Simulation summary

- cubic WO3, -1% [001] uniaxial strain: GGA-PBE theoretical band gap 0.6 eV [experiment: WO3 (P21/c): band gap = 2.7 eV (n-type)]
- CdHg2ZnTe4 [Pmm2], +2.4% uniaxial strain along [001]: MACE-MPA-0+D3(BJ) (machine-learned potential) cell volume per atom 34 Å³ per atom